[r²SCAN] Na8SeO3 in No. 221 (remark: doubtful: the cell and its end members may not have kept one structure): excess enthalpy over a mechanical mixture of Fm-3m Na2Se and Fm-3m Na2O = 106.1 meV per atom